tetragonal Pt₂Cu₃ intermetallic [P4₂/m, no. 84], (110)-oriented surface, slab thickness = 8.2 Å by WC (remark: doubtful: it includes the strain energy of another functional's geometry) -> γ_surf 2.2 J m-2
orthorhombic TaNb₂Mo₃ intermetallic [Cmm2, no. 35], (100)-oriented surface, slab thickness = 9.6 Å by HISS (remark: doubtful: it includes the strain energy of another functional's geometry) -> γ_surf 3.4 J m-2
tetragonal calcium tantalum germanide CaTaGe [P4/nmm, no. 129], (101)-oriented surface, slab thickness = 14.3 Å by LDA (remark: doubtful: it includes the strain energy of another functional's geometry) -> γ_surf 1.8 J m-2
tetragonal Ir₄Co₅ intermetallic [I4/mmm, no. 139], (100)-oriented surface, slab thickness = 7.7 Å by HISS (remark: doubtful: it includes the strain energy of another functional's geometry) -> γ_surf 2.3 J m-2
tetragonal Mg₃WRh₄ intermetallic [I4/mmm, no. 139], (100)-oriented surface, slab thickness = 10.9 Å by PBEsol -> γ_surf 2.0 J m-2
rhombohedral PbSnSSe [R3m, no. 160], (112̄0)-oriented surface, slab thickness = 10.5 Å by HSE06 (remark: doubtful: the cells may differ in a second way, such as a distortion that only some of them made, so their differences needn't come from the stated change) -> γ_surf 0.3 J m-2
BaAgBi [P-6m2], (11-20) surface, 7.3 Å film by r²SCAN+SOC (remark: doubtful: it includes the strain energy of another functional's geometry) -> γ_surf 0.6 J m-2
monoclinic Ag₈In₂Sn intermetallic [C2/m, no. 12], (100)-oriented surface, slab thickness = 14.3 Å by PET-MAD-S 1.6 (machine-learned potential) -> γ_surf 0.9 J m-2
tetragonal Fe₅PtPd₃Ni intermetallic [P4mm, no. 99], (110)-oriented surface, slab thickness = 7.5 Å by r2SCAN -> γ_surf 2.0 J m-2
orthorhombic GeSiCSn [Pmm2, no. 25], (100)-oriented surface, slab thickness = 12.6 Å by HSE06 (remark: doubtful: it includes the strain energy of another functional's geometry) -> γ_surf 0.7 J m-2
MnCo2Ga8 [Cmmm], (110) surface, 12.8 Å film by r2SCAN (remark: doubtful: it includes the strain energy of another functional's geometry) -> γ_surf 1.3 J m-2
NaRhS2 [P-3m1], (11-20) surface, 3.6 Å film by MACE-MPA-0 (machine-learned potential) -> γ_surf 0.6 J m-2
tetragonal TaNb₅W₂ intermetallic [I4/mmm, no. 139], (100)-oriented surface, slab thickness = 11.4 Å by HISS (remark: doubtful: it includes the strain energy of another functional's geometry) -> γ_surf 2.8 J m-2
tetragonal SrNi₄Ga₂ intermetallic [I4/mcm, no. 140], (101)-oriented surface, slab thickness = 5.2 Å by PBEsol -> γ_surf 1.3 J m-2
ZnVO3 [P-1], (001) surface, 19.9 Å film by vdW-DF-C09 (remark: doubtful: it includes the strain energy of another functional's geometry) -> γ_surf 0.7 J m-2
orthorhombic cesium potassium bromide CsK₂Br₃ [Immm, no. 71], (010)-oriented surface, slab thickness = 13.7 Å by HSE06 -> γ_surf 0.1 J m-2
monoclinic magnesium tantalum nitride Mg₂TaN₃ [C2/c, no. 15], (110)-oriented surface, slab thickness = 5.0 Å by vdW-DF-C09 (remark: doubtful: it includes the strain energy of another functional's geometry) -> γ_surf 1.8 J m-2
monoclinic lanthanum cobalt nitride La₆Co₂N [C2/m, no. 12], (110)-oriented surface, slab thickness = 3.7 Å by PBEsol -> γ_surf 0.8 J m-2
orthorhombic Li₂SrAsH [Cmcm, no. 63], (100)-oriented surface, slab thickness = 4.2 Å by LDA (remark: doubtful: it includes the strain energy of another functional's geometry) -> γ_surf 0.8 J m-2
orthorhombic cesium copper selenide CsCu₅Se₃ [Pmma, no. 51], (100)-oriented surface, slab thickness = 19.8 Å by vdW-DF2 (remark: doubtful: it includes the strain energy of another functional's geometry) -> γ_surf 0.4 J m-2
tetragonal NbFeNi₂ intermetallic [I4/mmm, no. 139], (100)-oriented surface, slab thickness = 3.6 Å by r2SCAN (remark: doubtful: it includes the strain energy of another functional's geometry) -> γ_surf 2.6 J m-2
Ti4Ag3 [I4/mmm], (110) surface, 8.1 Å film by r²SCAN+rVV10 -> γ_surf 2.1 J m-2
Pt5Pd4 [Immm], (010) surface, 8.3 Å film by EAM (force field) -> γ_surf 2.2 J m-2
Sc2Pd2Ga [Immm], (001) surface, 11.5 Å film by PBEsol -> γ_surf 1.4 J m-2